First-principles data

| compound | system | functional | remark | local magnetic moment on the Mn solute [Bohr magnetons] |
|---|---|---|---|---|
| Mn at the Σ3 (112)[1-10] symmetric tilt grain boundary in fcc Rh | substituting for Rh, 2.83 solute atoms per nm² | DFT-LDA | the solute's site lies off the boundary plane | 2.77 |